{"compound": "ordered PbCdSe₀.₅S₀.₅Te", "space_group": "Pm", "method": "N12", "calculated band gap [eV]": 0.29}
{"compound": "Cd4ZnSe5", "space_group": "I-4m2", "method": "rev-vdW-DF2", "mean electron mass [m_e]": 0.05}
{"compound": "ordered In₀.₅Al₀.₅P₀.₅Sb₀.₅", "space_group": "Pmm2", "system": "at 3 GPa", "method": "r2SCAN+D4", "volume [Å³/atom]": 25.8}
{"compound": "Cs₃Bi₃Te₂SSe₃", "space_group": "Cm", "method": "LDA", "remark": "doubtful: it includes the strain energy of another functional's geometry", "energy of formation [eV/atom]": -0.72}